First-principles data

In2GaN3 (Pm), -1.2% uniaxial strain along [010]
functional: PBEsol
volume: 14.0 Å³ per atom

Sr2HfSnO6 (I4/m)
functional: r2SCAN
remark: doubtful: it includes the strain energy of another functional's geometry
energy of formation: -3.07 eV per atom